Simulation summary

DFT-PBE run on trigonal indium(III) arsenate in P3121, no. 152 (remark: doubtful: it includes the strain energy of another functional's geometry) finished: enthalpy of formation = -1.27 eV atom⁻¹ [observed: InAsO4 (phase not stated): formation enthalpy -1.69 eV/atom (298 K)]
DFT-PBE run on rhombohedral Ca3MnAg5 in R-3, no. 148 finished: enthalpy of formation = -0.16 eV atom⁻¹
MACE-MPA-0 (machine-learned potential) run on hexagonal NbRh6Ge6 in P6/mmm, no. 191 finished: enthalpy of formation = -0.39 eV atom⁻¹
DFT-PBE run on MnNbP2 in P-3m1 finished: enthalpy of formation = -0.75 eV atom⁻¹
DFT-PBE run on CoNiPBr in P3m1 finished: enthalpy of formation = 0.01 eV atom⁻¹
PET-MAD-S 1.6+D3(BJ) (machine-learned potential) run on rhombohedral GaAl3As3Bi in R3m, no. 160 finished: enthalpy of formation = -0.35 eV atom⁻¹
DFT (r2SCAN) run on monoclinic LuScSi2O7 in C2, no. 5 finished: enthalpy of formation = -3.50 eV atom⁻¹
PET-OMAD-S (machine-learned potential) run on trigonal PbSi3C2Ge2 in P3m1, no. 156 (remark: doubtful: it includes the strain energy of another functional's geometry) finished: enthalpy of formation = 0.23 eV atom⁻¹
WC run on half-Heusler ZrCoBi finished: enthalpy of formation = -0.52 eV atom⁻¹
DFT (r2SCAN) run on monoclinic TaHfSi2 in P21/m, no. 11 finished: enthalpy of formation = -0.64 eV atom⁻¹
optB86b-vdW run on trigonal Bi2SbSe3 in P3m1, no. 156 (remark: doubtful: it includes the strain energy of another functional's geometry) finished: enthalpy of formation = -0.27 eV atom⁻¹
SevenNet-l3i5 (machine-learned potential) run on orthorhombic sodium telluride in Pnma, no. 62 finished: enthalpy of formation = -0.93 eV atom⁻¹ [observed: Na2Te (CaF2 type, Fm-3m): formation enthalpy -82 kcal/mol (298 K)]
DFT (LDA) run on Zn2GeSe3 in P3m1 finished: enthalpy of formation = -0.39 eV atom⁻¹
PET-OMAD-S (machine-learned potential) run on BeCd3S3Se in R3m finished: enthalpy of formation = -0.61 eV atom⁻¹
optB88-vdW run on trigonal BeZnS2 in P3m1, no. 156 finished: enthalpy of formation = -1.00 eV atom⁻¹
DFT-PBEsol run on monoclinic InGa2Al3N6 in Pm, no. 6 finished: enthalpy of formation = -0.88 eV atom⁻¹
DFT (LDA) run on orthorhombic chromium niobate in Cmmm, no. 65 finished: enthalpy of formation = -2.74 eV atom⁻¹
DFT-PBE run on tetragonal Cd5S2Se2Te in I-4m2, no. 119 finished: enthalpy of formation = -0.58 eV atom⁻¹
DFT (r2SCAN) run on tetragonal Ba2AgInO4 in P4/mmm, no. 123 (remark: doubtful: it includes the strain energy of another functional's geometry) finished: enthalpy of formation = -2.03 eV atom⁻¹
PBE+D3(BJ) run on ReSSe in P63mc finished: enthalpy of formation = -0.27 eV atom⁻¹
SCAN run on rhombohedral iron palladium in R-3m, no. 166 (remark: doubtful: it includes the strain energy of another functional's geometry) finished: enthalpy of formation = -0.08 eV atom⁻¹
DFT (LDA) run on hexagonal InBNP in P-6m2, no. 187 finished: enthalpy of formation = 0.30 eV atom⁻¹
DFT (r2SCAN) run on hexagonal MoSeTe in P-6m2, no. 187 (remark: doubtful: it includes the strain energy of another functional's geometry) finished: enthalpy of formation = -0.47 eV atom⁻¹
PET-OMat-S (machine-learned potential) run on ScGaAl4N6 in Cm finished: enthalpy of formation = -1.32 eV atom⁻¹
optB86b-vdW run on Ga4TeSeS2 in P3m1 finished: enthalpy of formation = -0.55 eV atom⁻¹
DFT (r2SCAN) run on monoclinic TaPtTe4 in P2/m, no. 10 (remark: doubtful: it includes the strain energy of another functional's geometry) finished: enthalpy of formation = -0.27 eV atom⁻¹
MACE-MPA-0 (machine-learned potential) run on Zr3O in R-3c finished: enthalpy of formation = -1.45 eV atom⁻¹
PBE+D3(BJ) run on tetragonal Hf2Pd3AlCl2 in I-4m2, no. 119 finished: enthalpy of formation = -0.86 eV atom⁻¹
vdW-DF run on HfZrSiGeO8 in Cm (remark: doubtful: it includes the strain energy of another functional's geometry) finished: enthalpy of formation = -2.85 eV atom⁻¹
DFT (LDA) run on tetragonal Au2Cu2InSn in I4mm, no. 107 (remark: doubtful: it includes the strain energy of another functional's geometry) finished: enthalpy of formation = -0.13 eV atom⁻¹
optB86b-vdW run on GePbCSn in Pmm2 (remark: doubtful: it includes the strain energy of another functional's geometry) finished: enthalpy of formation = 0.80 eV atom⁻¹
DFT (r2SCAN) run on W2Mo2S7Se in Pm (remark: doubtful: it includes the strain energy of another functional's geometry) finished: enthalpy of formation = -0.92 eV atom⁻¹